Simulation summary

We ran r2SCAN meta-GGA on Ti2NbN3 [P-3m1] and found that its formation energy per atom is -1.67 eV per atom.